Task: estimate the r2SCAN+rVV10 result for the (103) surface of BeP2 (space group I41/amd).
Answer: work function Φ 5.20 eV

Q: What does r2SCAN meta-GGA give for In2AlN3 (space group Cmc2_1, no. 36)?
A: The theoretical density is 6.08 g/cm3, the energy relative to the most stable decomposition products is 12 meV atom⁻¹ and the atomization energy per atom is 4.39 eV per atom.

Task: estimate the r2SCAN+rVV10 result for the Ag2GaTe3(021) surface (space group Cc, no. 9).
Answer: surface energy γ 0.40 J/m^2

In the lab, ZnGeP2 (I-42d) shows a linear thermal expansion coefficient of 5 10⁻⁶/K (tetragonal, single crystal, along c).
Q: What does r2SCAN meta-GGA give for chalcopyrite ZnGeP2 (space group I-42d)?
A: The proportion of the positive part of the thermal expansion coefficient α at 300 K cancelled by phonons with Grüneisen parameter γ < 0, from the r2SCAN functional is 1 %, the fully quasi-harmonic mean linear thermal expansivity at T = 300 K computed with r2SCAN is 6.5 ppm/K, the largest principal thermal expansion coefficient at 300 K calculated with r2SCAN is 7.1 ppm/K, the min. directional CLTE (r2SCAN, 300 K) is 4.9 ppm/K and the thermal expansion coefficient along the axis of lowest expansion at 300 K calculated with r2SCAN is 4.9 ppm/K.

Task: estimate the HSE06 hybrid DFT result for As2S5 (space group Fdd2, no. 43).
Answer: net magnetic moment μ 0.00 μ_B/atom

Q: What does HSE06 hybrid DFT give for Sc3In5O12 (space group Ia-3d, no. 230)?
A: The calculated band-gap energy is 3.30 eV.

Q: What does r2SCAN+rVV10 give for Bi2TeS2 (space group R3m, no. 160)?
A: The phonon thermal conductivity κph in the direction where it is highest, from the Boltzmann equation with r2SCAN at 300 K is 2.12 W/m·K.

Q: What does OFR2 give for orthorhombic Cu3Ge?
A: The theoretical density is 8.97 g/cm3 and the Fermi-level density of states is 0.27 per eV per atom.